Simulation summary

According to r2SCAN+rVV10, (001)-oriented tetragonal P4mm BaTiO₃ sandwiched between SrO-terminated SrRuO₃(001) (bottom) and Pd(001) (top), with the electrodes shorted (17 cation planes thick, ending in TiO2, cubic perovskite SrRuO3 and fcc Pd strained to fit the film, abrupt single-domain model, polarized away from the top interface, reached by spontaneous reversal from the opposite polarity, at the interface that the polarization points toward) (remark: not checked against measurements) has a d_int (last cation plane of the film to first plane of the electrode) of 1.87 Å, a Δz_buckling (first electrode layer) of 0.11 Å, a Bader charge summed over the near half of the electrode, per interface area of 0.54 e/nm², an average Bader charge per O atom in the film's outermost O layer of -1.32 e and a signed distance from the film's outermost cation plane to its outermost oxygen atom (outward positive) of -0.09 Å. According to r2SCAN+rVV10, a shorted FeCAP made of (001)-oriented Pca21 Hf₀.₅Zr₀.₅O₂ and (100)-oriented, oxygen-terminated RuO₂ electrodes (8 cation planes thick, ordered alloy, rutile RuO2 strained to fit the film, abrupt single-domain model, polarization counted from cubic fluorite, with 1/2 O removed for each outermost cation at its top interface, polarized toward the top interface, polarity named as it started, at the interface that the polarization points away from) (remark: not checked against measurements; the film didn't stay uniform, so its phase and any polarization are only the starting ones; the relaxation didn't fully converge; an electrode reconstructed; the film reconstructed here) has a d_int (last cation plane of the film to first plane of the electrode) of 1.58 Å, a Δz_buckling (first electrode layer) of 0.50 Å, a Bader charge summed over the near half of the electrode, per interface area of -1.77 e/nm², an average Bader charge per O atom in the film's outermost O layer of -1.14 e and a signed distance from the film's outermost cation plane to its outermost oxygen atom (outward positive) of 1.33 Å.